DFT results

- Zr₃SeTe₅ in P3m1, no. 156, neutral tellurium vacancy (V(Te)) (site 5 of 5), 36-atom supercell, referenced to the pure elements: rVV10 E_form 2.89 eV